Simulation summary

At the BLYP level, a (100)-oriented CaRhSb2 surface [P4/nmm, #129] (6.5 Å film) (remark: doubtful) shows a density of states within about 0.2 eV of the Fermi energy of 0.887 states/eV per atom.
According to rev-vdW-DF2, Sn3Sb6Te7Se5 [P1, #1] has an average volume per atom of 30.4 Å³ per atom.
According to HSE06+D3, SnGeS2Se2 [Cm, #8] has a theoretical E_gap of 1.18 eV.
At the r2SCAN level, a (11-20)-oriented SrMgCu2Ga2 surface [P-3m1, #164] (8.5 Å film) shows an average nearest-neighbor distance of 2.631 angstrom, a vertical distance between the film's topmost and bottommost nuclei of 6.581 angstrom and a separation of the closest pair of atoms of 2.419 angstrom.
At the HSE06 level, a (110)-oriented NbWMo3 surface [I4mm, #107] (8.9 Å film) shows a theoretical E_gap of 0.00 eV.
At the rVV10 level, a 2D sheet of CaMgSbI [R-3m, #166] (1 layer) shows a cleavage energy of 0.24 J m-2.
According to PBEsol, neutral antisite gadolinium on the manganese sublattice in GdMnGe2O7 [Cmme, #67] (44-atom cell, from the pure elements) has a formation energy of -3.86 eV.
At the HSE06+D3 level, HfZrTi2S8 [C2/m, #12] shows a theoretical Eg^dir of 1.152 eV.
According to r2SCAN+SOC, Y15TaIr12Au4 [I4mm] has a density of states within about 0.4 eV of the Fermi energy of 0.519 states/eV per atom.
According to r2SCAN, oxygen replacing nitrogen (site 3 of 3) in ordered In0.8Al0.2N [I-4m2, #119] (1 in 25) has an a-axis lattice constant of 3.441 angstrom, a c lattice constant of 24.46 angstrom, a ⟨dNN⟩ (dopant site, 4-fold coordination) of 2.127 angstrom and a relative variation of the volume per atom of 0.396 %.
At the PET-OMat-S (machine-learned potential) level, a neutral Si-on-Sn antisite in SnSi3 [Cm] (40-atom cell, Sn-rich) shows a formation energy of -0.65 eV.
According to HSE06, a (100)-oriented Cu2GeSSe2 surface [Cmc21, #36] (5.8 Å film) has a surface energy σ of 0.15 J m-2.